DFT results

PbLaO2Cl (I4mm) | HSE06 | calculated bandgap 4.02 eV
LaLuSe3 (Pnma) | r2SCAN | net magnetic moment μ 0.00 Bohr magnetons per atom
V3Re6Be2Al (Immm) | r2SCAN | net magnetic moment μ 0.00 Bohr magnetons per atom
Hf3Pd2 (I4/mmm) | r2SCAN | crystallographic density Dx 13.12 g/cc | signed distance to the hull of all other phases (positive above) 51 meV/atom | crystal binding energy relative to isolated atoms 5.99 eV/atom | density of states at the Fermi level 0.96 per eV per atom
AlTeBr7 (P213) | r²SCAN+D4 | formation energy per atom -0.77 eV/atom
Zr5Ir3B (P63/mcm) | a learned potential, quasi-harmonic to first order, on a structure that the potential relaxed and DFT didn't | direction-averaged linear CTE at 300 K (MLIP) 8.3 ×10⁻⁶ K⁻¹ | average coefficient of linear thermal expansion between 300 and 1000 K from a machine-learned interatomic potential 8.7 ×10⁻⁶ K⁻¹ | average Grüneisen parameter at 300 K from a machine-learning potential 2.00 | thermal pressure coefficient αK_T at 300 K (MLIP) 4.41 MPa/K | a-axis CTE at 300 K (MLIP) 4.5 ×10⁻⁶ K⁻¹ | b-axis CTE at 300 K (ML potential) 4.5 ×10⁻⁶ K⁻¹
HfBeB (P-6m2) | linear response in PBEsol | electron-phonon coupling strength 0.36
CdZnSi2As4 (I-4) | HSE06 | calculated bandgap 1.77 eV
La4AsP3 (Pm-3m), temperature: 300, doping: 20 | a constant relaxation time in PBEsol with spin-orbit coupling | Seebeck coefficient at 300 K and an electron concentration of 10²⁰ cm⁻³ in the constant relaxation time approximation -65 μV K⁻¹ | Seebeck coefficient at 300 K and a hole concentration of 10²⁰ cm⁻³ in the constant relaxation time approximation 28 μV K⁻¹
Cs2Na3(CN2)2(N3) (Fmmm) | r²SCAN, of the electrons alone, at long wavelengths | index of refraction 1.610 | birefringence δ 0.133
Ba3N4 (C2) | r2SCAN | crystallographic density Dx 4.41 g/cc | crystal binding energy relative to isolated atoms 4.21 eV/atom | density of states at the Fermi level 0.65 per eV per atom
TlSb3O4I2 (Amm2) | r2SCAN | crystallographic density Dx 6.56 g/cc | signed distance to the hull of all other phases (positive above) 107 meV/atom | crystal binding energy relative to isolated atoms 3.41 eV/atom
LiSb5S8 (P-1) | HSE06 | calculated Eg (with SOC) 1.80 eV
Ag2Nb4O11 (R3c) | r2SCAN | net magnetic moment μ 0.00 Bohr magnetons per atom
MgRuSi (I4mm) | r2SCAN | atomic volume 14.6 A^3/atom
trirutile-type Al2TeO6 | r²SCAN+rVV10 | net magnetic moment μ 0.00 Bohr magnetons per atom